| Formula | System | Method | Remark | Energy change on adsorption of the intact molecule (negative if bound) [eV] |
|---|---|---|---|---|
| model SiOCH: methylated a-SiO2, 2.8 Si-CH3 nm⁻², 1.4 OH nm⁻² | Mo(CO)6 adsorbed, 1.45 nm² cell | rev-vdW-DF2//r²SCAN+rVV10 | not checked against measurements; one patch of a glass that a learned potential made; the slab may have a lower form | -0.50 |
| bare tungsten(110) | tetrakis(dimethylamido)hafnium adsorbed on a full inhibitor layer of trichloro(propyl)silane (bound by Si(nPr)Cl3 → SiC3H7* + 3 Cl*; 1.3 per nm²), 1.48 nm² cell | r²SCAN+rVV10 | not checked against measurements; the inhibitors move aside, over an unknown barrier | -1.56 |
| bare ruthenium(0001) | bis(ethylcyclopentadienyl)ruthenium adsorbed on a full inhibitor layer of pivalic acid (bound by tBuCOOH → C5H9O2* + ½ H2; 3.8 per nm²), less one molecule per cell,, 1.57 nm² cell | rev-vdW-DF2//r²SCAN+rVV10 | not checked against measurements; the inhibitors move aside, over an unknown barrier | -0.51 |
| amorphous Si3N4 with 4.3×10¹⁴ cm⁻² NH2 and 4.3×10¹⁴ cm⁻² NH | RuO4 adsorbed on a full inhibitor layer of 1,2,4-triazole (bound by triazole + NH2* → C2H2N3* + NH3; 3.4 per nm²), less one molecule per cell,, 1.16 nm² cell | HSE06-D3(BJ)//r²SCAN+rVV10 | not checked against measurements; one patch of a glass that a learned potential made; the slab has a lower form | -0.62 |
| bare molybdenum(110) | MoO2Cl2 adsorbed on a full inhibitor layer of 1,2,4-triazole (bound by triazole → C2H3N3*; 2.6 per nm²), 1.54 nm² cell | optB88-vdW//r²SCAN+rVV10 | not checked against measurements | -2.56 |
| bare TiN(100) | RuO4 adsorbed, 1.16 nm² cell | RPBE//r²SCAN+rVV10 | not checked against measurements; the adsorbed molecule has a nearly broken bond | -5.97 |